Computed values

When ZrTiNb6 (space group R-3m) is calculated with r2SCAN meta-GGA (remark: the magnetic order is undecided), the maximum atomic magnetic moment μ_max is 0.70 μB, the net magnetization is 0.11 T, the abs(P(E_F)) is 9 % and the energy change from FM to the most stable non-FM ordering is 0.0 meV per magnetic atom.
We ran r2SCAN meta-GGA on Fe12Sc2P7 (space group #6) and found that its maximum atomic magnetic moment μ_max is 2.82 μB, its net magnetization is 0.36 T, its abs(P(E_F)) is 7 % and its energy change from FM to the most stable non-FM ordering is -48 meV per magnetic atom.
When VBe12 (vanadium beryllide) (space group #139) is calculated with r2SCAN meta-GGA, the maximum atomic magnetic moment μ_max is 0.81 μB, the net magnetization is 0.00 T, the abs(P(E_F)) is 0.0 % and the energy change from FM to the most stable non-FM ordering is -18 meV per magnetic atom.
When SnGd2S5 (space group #55) is calculated with r²SCAN+rVV10, the maximum atomic magnetic moment μ_max is 6.98 μB, the net magnetization is 0.00 T and the energy change from FM to the most stable non-FM ordering is -5 meV per magnetic atom.
When Co3ScB2 (space group #191) is calculated with r2SCAN meta-GGA, the maximum atomic magnetic moment μ_max is 0.54 μB and the abs(P(E_F)) is 3 %.
We ran r²SCAN+rVV10 on Nb2Cs3Br9 (space group #194) and found that its maximum atomic magnetic moment μ_max is 0.60 μB, its net magnetization is 0.00 T and its energy change from FM to the most stable non-FM ordering is -7 meV per magnetic atom.
We ran r²SCAN+U on Zn2FeTaO6 (space group R3) and found that its maximum atomic magnetic moment μ_max is 3.99 μB, its net magnetization is 0.00 T and its energy change from FM to the most stable non-FM ordering is -9 meV per magnetic atom.
When Mn3Sm4Sb2O6 (space group #139) is calculated with r2SCAN meta-GGA (remark: 4f moments left out), the maximum atomic magnetic moment μ_max is 3.95 μB, the net magnetization is 0.00 T, the abs(P(E_F)) is 0.0 % and the energy change from FM to the most stable non-FM ordering is -220 meV per magnetic atom.
When GaCuBa (space group #187) is calculated with r2SCAN meta-GGA, the maximum atomic magnetic moment μ_max is 0.10 μB, the net magnetization is 0.09 T and the abs(P(E_F)) is 3 %.
We ran r2SCAN meta-GGA on NaReO3 (space group Pm-3m) (remark: the magnetic order is undecided) and found that its maximum atomic magnetic moment μ_max is 0.19 μB, its net magnetization is 0.00 T, its abs(P(E_F)) is 0.0 % and its energy change from FM to the most stable non-FM ordering is -1 meV per magnetic atom.
We ran r2SCAN meta-GGA on Mn3SbN (manganese antimony nitride) (space group #115) and found that its maximum atomic magnetic moment μ_max is 3.78 μB, its net magnetization is 0.00 T, its abs(P(E_F)) is 0.0 % and its energy change from FM to the most stable non-FM ordering is -338 meV per magnetic atom. In the lab, Mn3SbN (T1 tetragonal (c/a > 1), P4/mmm) shows an ordered moment of 0.3 μB (for Mn, Mn(III) site, neutron diffraction).
When VTa2Si (space group #121) is calculated with r2SCAN meta-GGA, the maximum atomic magnetic moment μ_max is 0.73 μB, the net magnetization is 0.00 T, the abs(P(E_F)) is 0.0 % and the energy change from FM to the most stable non-FM ordering is -26.2 meV per magnetic atom.